{"compound": "CH3CH2CH3* dissociation to CH3CH2CH2* and H* on NiSi(010) with mixed Ni/Si termination (indexed with b < a < c)", "method": "harmonic transition-state theory on rev-vdW-DF2", "remark": "this method missed its lab check on barriers", "log10 kf(200 °C) in s⁻¹": -0.2, "log10 kf(300 °C) in s⁻¹": 1.9, "log10 kf(400 °C) in s⁻¹": 3.3, "base-10 logarithm of the per-site reverse rate constant in s⁻¹ at 300 °C and unit coverages": -2.1, "log10 of the reaction probability per incident gas molecule at 300 °C": -10.7}